{"compound": "adsorbate-free (111) surface of CoSi2 whose outermost trilayer is Si-Co-Si", "system": "reaction BuSH → C4H8* + HS* + H* (in which further bonds part too; BuSH = butanethiol), lateral cell area: 1.10 nm²", "method": "optB88-vdW//r2SCAN+rVV10", "remark": "r2SCAN+rVV10 missed its lab check on barriers; a structure isn't fully relaxed", "energy barrier with respect to the adsorbed state [eV]": 1.07, "transition-state energy relative to the separated reactants [eV]": -0.04}